r2SCAN on HSE06 geometries gives a Cu interstitial neighboring a Sn atom occupying a Hf lattice site (Cu_{i}–Sn_{Hf}) in monoclinic hafnium oxide (charge +2, spin 1/2, about C1 symmetry, nucleus: O with 1 Cu at 1.93 Å, 2 Hf at 2.14 to 2.22 Å and 1 Sn at 2.15 Å, 1.93 Å from the atom with the most spin) (remark: in a test radical the isotropic part was over 25% off the all-electron value) an isotropic ¹⁷O hyperfine coupling a of -43.3 MHz and an axial ¹⁷O hyperfine coupling b (A∥ = a + 2b) of -17.5 MHz. r2SCAN on HSE06 geometries gives Tc on Al's site in alpha-Al2O3 (space group R-3c) (charge +3, spin 1/2, about C1 symmetry, nucleus: O with 1 Tc at 1.85 Å and 3 Al at 1.93 to 2.13 Å, 1.85 Å from the atom with the most spin) (remark: in a test radical the isotropic part was over 25% off the all-electron value) an isotropic ¹⁷O hyperfine coupling a of -11.8 MHz and an axial ¹⁷O hyperfine coupling b (A∥ = a + 2b) of -18.3 MHz. r2SCAN on HSE06 geometries gives a Ga atom occupying a Zr lattice site neighboring a F atom occupying an O lattice site (Ga_{Zr}–F_{O}) in monoclinic zirconia (charge -1, spin 1/2, on the O site with 3 Zr at a mean 2.09 Å, about C1 symmetry, nucleus: O with 1 Ga at 2.04 Å and 3 Zr at 2.13 to 2.25 Å, 2.04 Å from the atom with the most spin) (remark: this charge is never the stable one; in a test radical the isotropic part was over 25% off the all-electron value) an isotropic ¹⁷O hyperfine coupling a of -47.2 MHz and an axial ¹⁷O hyperfine coupling b (A∥ = a + 2b) of -3.62 MHz. PBEsol on HSE06 geometries predicts that an Ir atom occupying a Zn lattice site (Ir_{Zn}) in wurtzite zinc oxide (charge +1, spin 1, about Cs symmetry, nucleus: O with 3 Zn at 1.96 to 1.99 Å and 1 Ir at 2.14 Å, 2.14 Å from the atom with the most spin) has an isotropic ¹⁷O hyperfine coupling a of -50.7 MHz, an axial ¹⁷O hyperfine coupling b (A∥ = a + 2b) of -8.23 MHz, a quadrupole coupling eQVzz/h of ¹⁷O of 2.45 MHz and a net spin on the atom (in its Voronoi cell) of 0.204 electrons. DD-PBE0 on HSE06 geometries predicts that W on Hf's site next to interstitial H in HfZrO4 (space group Pc) (polar orthorhombic phase, Hf and Zr in alternate (001) planes, charge -2, spin 1/2, about C1 symmetry, nucleus: O with 1 Hf at 2.04 Å, 1 W at 2.06 Å, 1 Zr at 2.06 Å and 1 H at 2.20 Å, 2.06 Å from the atom with the most spin) has an isotropic ¹⁷O hyperfine coupling a of 1.65 MHz, an axial ¹⁷O hyperfine coupling b (A∥ = a + 2b) of -5.84 MHz, a quadrupole coupling eQVzz/h of ¹⁷O of -2.89 MHz and a net spin on the atom (in its Voronoi cell) of 0.043 electrons. HSE06 predicts that a Cd atom occupying a Ga lattice site (Cd_{Ga}) in monoclinic gallium oxide (charge 0, spin 1/2, on the Ga site with 6 O at a mean 2.00 Å, about C1 symmetry, nucleus: O with 2 Ga at 1.81 to 1.90 Å and 1 Cd at 2.17 Å, 3.42 Å from the atom with the most spin) has an isotropic ¹⁷O hyperfine coupling a of -5.11 MHz, an axial ¹⁷O hyperfine coupling b (A∥ = a + 2b) of -9.35 MHz, a quadrupole coupling eQVzz/h of ¹⁷O of 4.40 MHz, a field-gradient asymmetry η of 0.82, a net spin on the atom (in its Voronoi cell) of 0.054 electrons and a net s spin on the atom (in its PAW sphere) of 0.001 electrons. DD-PBE0 on HSE06 geometries gives a Fe atom occupying a Hf lattice site (Fe_{Hf}) in hafnium silicate (space group I41/amd, tetragonal) (charge -1, spin 5/2, about D2d symmetry, nucleus: O with 1 Si at 1.61 Å, 1 Hf at 2.06 Å and 1 Fe at 2.32 Å, 2.32 Å from the atom with the most spin, mean of 4 alike) an isotropic ¹⁷O hyperfine coupling a of -6.26 MHz, an axial ¹⁷O hyperfine coupling b (A∥ = a + 2b) of -2.60 MHz, a quadrupole coupling eQVzz/h of ¹⁷O of -2.92 MHz and a net spin on the atom (in its Voronoi cell) of 0.059 electrons.